tetragonal LaN₂Y (space group P4/mmm, tetragonal); DFT-PBEsol; energy of mixing from LaN and YN in the Fm-3m structure 86.81 meV/atom